reaction of HCl in water that cleaves the Ti–N bond of Ti(NH₂)₃–NHTi(NH₂)₃, a cluster model of N-rich Ti nitride, 3 additional explicit water molecules, 1 M preassociated etchant, direct pathway without adduct formation / ωB97M-V/SMD//B3LYP-D4 (remark: this method missed its lab check; the metal has fewer neighbors than in many solids, so may react far more easily than its film; the metal may hold too few waters; ωB97M-V's barriers on metals are below measured ones; forms with a further bridge, which can be much lower, were left out) / gas-phase electronic part of the Gibbs energy barrier at 25 °C 35.6 kJ/mol / continuum solvation part of the Gibbs energy barrier at 25 °C 38.0 kJ/mol / zero-point part of the Gibbs energy barrier at 25 °C -3.5 kJ/mol / thermal enthalpy part of the Gibbs energy barrier at 25 °C -1.8 kJ/mol / entropic (-TΔS) part of the Gibbs energy barrier at 25 °C 3.2 kJ/mol
aqueous cleavage of the Si-O bond of Si(OH)3-OB(OH)3⁻ (a cluster model of borosilicate glass) by OH⁻ with N(CH3)4⁺, 1 M pre-complexed etchant, +3 explicit H2O, associative route / ωB97M-V/SMD//B3LYP-D4 (remark: this method missed its lab check) / gas-phase electronic part of the Gibbs energy barrier at 25 °C 52.5 kJ/mol / continuum solvation part of the Gibbs energy barrier at 25 °C 0.1 kJ/mol / zero-point part of the Gibbs energy barrier at 25 °C 3.8 kJ/mol / thermal enthalpy part of the Gibbs energy barrier at 25 °C -4.9 kJ/mol / entropic (-TΔS) part of the Gibbs energy barrier at 25 °C 12.5 kJ/mol
aqueous cleavage of the Si-O bond of Si(OH)3-OC2H5 (a cluster model of deposited SiO2) by water, +3 explicit H2O, pure H2O, associative / ωB97M-V/SMD//B3LYP-D4 (remark: this method missed its lab check) / gas-phase electronic part of the Gibbs energy barrier at 25 °C 15.9 kJ/mol / continuum solvation part of the Gibbs energy barrier at 25 °C 8.2 kJ/mol / zero-point part of the Gibbs energy barrier at 25 °C 16.4 kJ/mol / thermal enthalpy part of the Gibbs energy barrier at 25 °C -6.8 kJ/mol / entropic (-TΔS) part of the Gibbs energy barrier at 25 °C 60.2 kJ/mol
H2O cleavage of the Si–O bond of Si(OH)₂–O within the ring Si(OH)₂O(SiH₂O)₂, a strained SiO₂ model cluster, with NH₃ assistance in aqueous solution, plus 3 explicit H2O, etchant conc. 1 M, proceeding associatively / ωB97M-V/SMD//B3LYP-D4 (remark: this method missed its lab check) / gas-phase electronic part of the Gibbs energy barrier at 25 °C -21.2 kJ/mol / continuum solvation part of the Gibbs energy barrier at 25 °C -3.5 kJ/mol / zero-point part of the Gibbs energy barrier at 25 °C 16.6 kJ/mol / thermal enthalpy part of the Gibbs energy barrier at 25 °C -4.0 kJ/mol / entropic (-TΔS) part of the Gibbs energy barrier at 25 °C 62.5 kJ/mol
attack of aqueous HF on SiH(SiH₃)(OH)–H (molecular model of Si) with Si–H bond rupture, plus 3 explicit H2O, etchant conc. 1 M, proceeding associatively / ωB97M-V/SMD//B3LYP-D4 (remark: this method missed its lab check) / gas-phase electronic part of the Gibbs energy barrier at 25 °C 26.1 kJ/mol / continuum solvation part of the Gibbs energy barrier at 25 °C -5.2 kJ/mol / zero-point part of the Gibbs energy barrier at 25 °C -2.5 kJ/mol / thermal enthalpy part of the Gibbs energy barrier at 25 °C 0.7 kJ/mol / entropic (-TΔS) part of the Gibbs energy barrier at 25 °C 45.1 kJ/mol
the aqueous cleavage of the Si-H bond of Si-H on the dimer of a nine-atom cage cut from Si(100) and capped with H (a cluster model of silicon) by NH2O⁻, 3 further explicit waters, etchant at 1 mol/L, associative path / ωB97M-V/SMD//B3LYP-D4 (remark: this method missed its lab check) / gas-phase electronic part of the Gibbs energy barrier at 25 °C -21.9 kJ/mol / continuum solvation part of the Gibbs energy barrier at 25 °C 59.9 kJ/mol / zero-point part of the Gibbs energy barrier at 25 °C -12.3 kJ/mol / thermal enthalpy part of the Gibbs energy barrier at 25 °C 4.3 kJ/mol / entropic (-TΔS) part of the Gibbs energy barrier at 25 °C 45.1 kJ/mol
NH₄⁺-assisted cleavage by F⁻ of the Si–N bond in a Si(CH₃)(OH)₂-NHSiH₃ cluster representing SiCN in water, 1 M pre-complexed etchant, +3 explicit H2O, associative route / ωB97M-V/SMD//B3LYP-D4 (remark: this method missed its lab check; ωB97M-V's Si-N barriers are far below those from measured etch rates) / gas-phase electronic part of the Gibbs energy barrier at 25 °C -33.6 kJ/mol / continuum solvation part of the Gibbs energy barrier at 25 °C 28.5 kJ/mol / zero-point part of the Gibbs energy barrier at 25 °C 5.6 kJ/mol / thermal enthalpy part of the Gibbs energy barrier at 25 °C -2.8 kJ/mol / entropic (-TΔS) part of the Gibbs energy barrier at 25 °C 61.9 kJ/mol
Sc-O bond-breaking step in wet etching of Sc₂O₃ (modeled by the ScF₂(H₂O)-OSc(OH)₂(H₂O) cluster) by liquid water, hydrolysis pathway, in pure water, 3 extra water molecules treated explicitly / ωB97M-V/SMD//B3LYP-D4 (remark: this method missed its lab check; the metal has fewer neighbors than in many solids, so may react far more easily than its film; the metal may hold too few waters; ωB97M-V's barriers on metals are below measured ones; forms with a further bridge, which can be much lower, were left out) / gas-phase electronic part of the Gibbs energy barrier at 25 °C 50.4 kJ/mol / continuum solvation part of the Gibbs energy barrier at 25 °C -6.4 kJ/mol / zero-point part of the Gibbs energy barrier at 25 °C 1.2 kJ/mol / thermal enthalpy part of the Gibbs energy barrier at 25 °C -5.0 kJ/mol / entropic (-TΔS) part of the Gibbs energy barrier at 25 °C 10.4 kJ/mol
reaction of H₃PO₄ with Ti(OH)₃–OTi(OH)₃ (model compound for TiO₂) that cleaves the Ti–O linkage in aqueous solution, with 1 additional explicit H₂O, etchant 1 mol/L, path beginning with the incoming ligand binding to the metal / ωB97M-V/SMD//B3LYP-D4 (remark: this method missed its lab check; rough, as its top isn't a saddle; B3LYP-D4 and ωB97M-V disagree, so the saddle may be misplaced; the metal has fewer neighbors than in many solids, so may react far more easily than its film; the metal may hold too few waters; ωB97M-V's barriers on metals are below measured ones; forms with a further bridge, which can be much lower, were left out) / gas-phase electronic part of the Gibbs energy barrier at 25 °C 84.7 kJ/mol / continuum solvation part of the Gibbs energy barrier at 25 °C -18.2 kJ/mol / zero-point part of the Gibbs energy barrier at 25 °C -12.1 kJ/mol / thermal enthalpy part of the Gibbs energy barrier at 25 °C 2.2 kJ/mol / entropic (-TΔS) part of the Gibbs energy barrier at 25 °C -8.1 kJ/mol
the aqueous cleavage of the Si-N bond of SiF3-NHSi(CH3)3 (a cluster model of SiCN) by water (helped by H3PO4), 3 further explicit waters, etchant at 1 mol/L, associative path / ωB97M-V/SMD//B3LYP-D4 (remark: this method missed its lab check; ωB97M-V's Si-N barriers are far below those from measured etch rates) / gas-phase electronic part of the Gibbs energy barrier at 25 °C 122.2 kJ/mol / continuum solvation part of the Gibbs energy barrier at 25 °C -43.2 kJ/mol / zero-point part of the Gibbs energy barrier at 25 °C -14.6 kJ/mol / thermal enthalpy part of the Gibbs energy barrier at 25 °C 1.2 kJ/mol / entropic (-TΔS) part of the Gibbs energy barrier at 25 °C -5.3 kJ/mol
SiF₃-SiH₂SiH₃ + CH3CO3H reaction (aqueous Si-Si oxidation, cluster model of Si), 1 M etchant, +3 explicit H2O, multi-step oxidation / ωB97M-V/SMD//B3LYP-D4 (remark: this method missed its lab check) / gas-phase electronic part of the Gibbs energy barrier at 25 °C 83.4 kJ/mol / continuum solvation part of the Gibbs energy barrier at 25 °C -91.5 kJ/mol / zero-point part of the Gibbs energy barrier at 25 °C 0.9 kJ/mol / thermal enthalpy part of the Gibbs energy barrier at 25 °C -1.0 kJ/mol / entropic (-TΔS) part of the Gibbs energy barrier at 25 °C 55.4 kJ/mol
cleavage of Si-O in Si(C₆H₅)(OH)₂-OSiH₃(aq) under acid hydrolysis by H₃O⁺, cluster model of a low-k dielectric film or silane monolayer, plus 3 explicit H2O, etchant conc. 1 M, proceeding associatively / ωB97M-V/SMD//B3LYP-D4 (remark: this method missed its lab check; probably too high, as the hydronium must stay beside the bond) / gas-phase electronic part of the Gibbs energy barrier at 25 °C -41.0 kJ/mol / continuum solvation part of the Gibbs energy barrier at 25 °C 54.8 kJ/mol / zero-point part of the Gibbs energy barrier at 25 °C 5.7 kJ/mol / thermal enthalpy part of the Gibbs energy barrier at 25 °C -4.1 kJ/mol / entropic (-TΔS) part of the Gibbs energy barrier at 25 °C 64.3 kJ/mol
aqueous cleavage of the Si-O bond of Si(OH)3-OSO2OH (a cluster model of SiO2 in sulfuric acid) by HO2⁻ (keeping its O-O bond), plus 3 explicit H2O, etchant conc. 1 M, proceeding associatively / ωB97M-V/SMD//B3LYP-D4 (remark: this method missed its lab check) / gas-phase electronic part of the Gibbs energy barrier at 25 °C 93.5 kJ/mol / continuum solvation part of the Gibbs energy barrier at 25 °C -50.1 kJ/mol / zero-point part of the Gibbs energy barrier at 25 °C -2.4 kJ/mol / thermal enthalpy part of the Gibbs energy barrier at 25 °C -4.0 kJ/mol / entropic (-TΔS) part of the Gibbs energy barrier at 25 °C 9.9 kJ/mol
Si–O bond cleavage in SiF₃-OTi(OH)₃ (titanium silicate cluster model) by HF₂⁻ in aqueous solution, plus 3 explicit H2O, etchant conc. 1 M, proceeding associatively / ωB97M-V/SMD//B3LYP-D4 (remark: this method missed its lab check; the metal has fewer neighbors than in many solids, so may react far more easily than its film; the metal may hold too few waters; forms with a further bridge, which can be much lower, were left out) / gas-phase electronic part of the Gibbs energy barrier at 25 °C 67.6 kJ/mol / continuum solvation part of the Gibbs energy barrier at 25 °C -1.9 kJ/mol / zero-point part of the Gibbs energy barrier at 25 °C -8.3 kJ/mol / thermal enthalpy part of the Gibbs energy barrier at 25 °C -4.9 kJ/mol / entropic (-TΔS) part of the Gibbs energy barrier at 25 °C 9.3 kJ/mol
Si-C bond rupture in the SiF₃-CH₂F model cluster by HF₂⁻(aq), representing a pristine or plasma-processed low-k film, plus 3 explicit H2O, etchant conc. 1 M, proceeding associatively / ωB97M-V/SMD//B3LYP-D4 (remark: this method missed its lab check) / gas-phase electronic part of the Gibbs energy barrier at 25 °C 164.8 kJ/mol / continuum solvation part of the Gibbs energy barrier at 25 °C -67.7 kJ/mol / zero-point part of the Gibbs energy barrier at 25 °C -6.9 kJ/mol / thermal enthalpy part of the Gibbs energy barrier at 25 °C -3.0 kJ/mol / entropic (-TΔS) part of the Gibbs energy barrier at 25 °C 8.2 kJ/mol
the aqueous cleavage of the Ge-O bond of Ge(OGeH3)2(OH)-OGeH3 (a cluster model of GeO2) by HCl, 3 further explicit waters, etchant at 1 mol/L, its parts already together, associative path / ωB97M-V/SMD//B3LYP-D4 (remark: this method missed its lab check) / gas-phase electronic part of the Gibbs energy barrier at 25 °C -135.6 kJ/mol / continuum solvation part of the Gibbs energy barrier at 25 °C 95.4 kJ/mol / zero-point part of the Gibbs energy barrier at 25 °C 9.2 kJ/mol / thermal enthalpy part of the Gibbs energy barrier at 25 °C 2.4 kJ/mol / entropic (-TΔS) part of the Gibbs energy barrier at 25 °C 51.7 kJ/mol
aqueous cleavage of the Si-O bond of Si(C(CH3)3)(CH3)2-OSiH3 (a cluster model of a silylated oxide or low-k film) by acid hydrolysis with H3O⁺, direct reaction in 1 M etchant without forming an adduct, 3 extra explicit solvent waters / ωB97M-V/SMD//B3LYP-D4 (remark: this method missed its lab check; probably too high, as the hydronium must stay beside the bond) / gas-phase electronic part of the Gibbs energy barrier at 25 °C -1.9 kJ/mol / continuum solvation part of the Gibbs energy barrier at 25 °C 45.4 kJ/mol / zero-point part of the Gibbs energy barrier at 25 °C 10.6 kJ/mol / thermal enthalpy part of the Gibbs energy barrier at 25 °C -0.9 kJ/mol / entropic (-TΔS) part of the Gibbs energy barrier at 25 °C 55.8 kJ/mol
the aqueous cleavage of the Si-O bond of SiF3-OSi(OH)3 (a cluster model of SiO2) by HF2⁻, 1 further explicit water, etchant at 1 mol/L, associative path / ωB97M-V/SMD//B3LYP-D4 (remark: this method missed its lab check; with so few waters the barrier may be far off) / gas-phase electronic part of the Gibbs energy barrier at 25 °C 148.5 kJ/mol / continuum solvation part of the Gibbs energy barrier at 25 °C -126.5 kJ/mol / zero-point part of the Gibbs energy barrier at 25 °C 3.8 kJ/mol / thermal enthalpy part of the Gibbs energy barrier at 25 °C -3.7 kJ/mol / entropic (-TΔS) part of the Gibbs energy barrier at 25 °C 10.3 kJ/mol
aqueous cleavage of the Si-Si bond of SiF-Si at a corner of a ten-atom cage cut from silicon and capped with H, as on a (111) face (a cluster model of silicon) by acid hydrolysis with H3O⁺, plus 3 explicit H2O, etchant conc. 1 M, proceeding associatively / ωB97M-V/SMD//B3LYP-D4 (remark: this method missed its lab check; rough, as its top isn't a saddle; a lower path may exist; probably too high, as the hydronium must stay beside the bond) / gas-phase electronic part of the Gibbs energy barrier at 25 °C 235.9 kJ/mol / continuum solvation part of the Gibbs energy barrier at 25 °C -133.6 kJ/mol / zero-point part of the Gibbs energy barrier at 25 °C 4.9 kJ/mol / thermal enthalpy part of the Gibbs energy barrier at 25 °C -4.7 kJ/mol / entropic (-TΔS) part of the Gibbs energy barrier at 25 °C 62.5 kJ/mol
the aqueous cleavage of the Si-Ge bond of SiF3-Ge(SiH3)3 (a cluster model of SiGe) by water, 3 further explicit waters, in pure water, associative path / ωB97M-V/SMD//B3LYP-D4 (remark: this method missed its lab check; ωB97M-V's barriers for Ge and SiGe are far above those from measured etch rates) / gas-phase electronic part of the Gibbs energy barrier at 25 °C 108.3 kJ/mol / continuum solvation part of the Gibbs energy barrier at 25 °C -106.0 kJ/mol / zero-point part of the Gibbs energy barrier at 25 °C 4.6 kJ/mol / thermal enthalpy part of the Gibbs energy barrier at 25 °C -2.3 kJ/mol / entropic (-TΔS) part of the Gibbs energy barrier at 25 °C 49.9 kJ/mol
In-N bond breaking by HF(aq) plus H₃O⁺(aq) in InN modeled as an InCl₂(H₂O)-NHIn(OH)₂(H₂O) cluster, 3 more waters included explicitly, 1 mol dm⁻³ etchant with its components already associated, metal first takes up the new ligand / ωB97M-V/SMD//B3LYP-D4 (remark: this method missed its lab check; the metal has fewer neighbors than in many solids, so may react far more easily than its film; the metal may hold too few waters; ωB97M-V's barriers on metals are below measured ones; forms with a further bridge, which can be much lower, were left out) / gas-phase electronic part of the Gibbs energy barrier at 25 °C 113.4 kJ/mol / continuum solvation part of the Gibbs energy barrier at 25 °C -42.2 kJ/mol / zero-point part of the Gibbs energy barrier at 25 °C -7.4 kJ/mol / thermal enthalpy part of the Gibbs energy barrier at 25 °C 0.4 kJ/mol / entropic (-TΔS) part of the Gibbs energy barrier at 25 °C -0.6 kJ/mol
the aqueous cleavage of the Si-O bond of Si(OH)2F-OSi(OH)3 (a cluster model of SiO2) by H3PO4 with H3O⁺, 3 further explicit waters, etchant at 1 mol/L, its parts already together, associative path / ωB97M-V/SMD//B3LYP-D4 (remark: this method missed its lab check) / gas-phase electronic part of the Gibbs energy barrier at 25 °C -27.3 kJ/mol / continuum solvation part of the Gibbs energy barrier at 25 °C 5.7 kJ/mol / zero-point part of the Gibbs energy barrier at 25 °C 16.3 kJ/mol / thermal enthalpy part of the Gibbs energy barrier at 25 °C -7.9 kJ/mol
the aqueous cleavage of the Si-O bond of Si(OH)2F-OSiH3 (a cluster model of SiO2) by water, 2 further explicit waters, in pure water, associative path / ωB97M-V/SMD//B3LYP-D4 (remark: this method missed its lab check) / gas-phase electronic part of the Gibbs energy barrier at 25 °C -15.4 kJ/mol / continuum solvation part of the Gibbs energy barrier at 25 °C 8.4 kJ/mol / zero-point part of the Gibbs energy barrier at 25 °C 16.2 kJ/mol / thermal enthalpy part of the Gibbs energy barrier at 25 °C -8.7 kJ/mol / entropic (-TΔS) part of the Gibbs energy barrier at 25 °C 61.7 kJ/mol
W-O bond breaking by F⁻(aq) in WO₃ modeled as a WO₂(OH)-OWO₂OH cluster, 1 M etchant, 4 more waters treated explicitly, bond from the metal to the incoming group forms first / ωB97M-V/SMD//B3LYP-D4 (remark: this method missed its lab check; the metal has fewer neighbors than in many solids, so may react far more easily than its film; the metal may hold too few waters; ωB97M-V's barriers on metals are below measured ones; forms with a further bridge, which can be much lower, were left out) / gas-phase electronic part of the Gibbs energy barrier at 25 °C 35.0 kJ/mol / continuum solvation part of the Gibbs energy barrier at 25 °C 24.1 kJ/mol / zero-point part of the Gibbs energy barrier at 25 °C -12.6 kJ/mol / thermal enthalpy part of the Gibbs energy barrier at 25 °C 0.7 kJ/mol / entropic (-TΔS) part of the Gibbs energy barrier at 25 °C -4.8 kJ/mol